Simulation summary

With PET-MAD-S 1.6 (machine-learned potential), we obtain for Mg4Sb2S (space group I4/mmm) a mean atomic volume of 24 Å³/atom.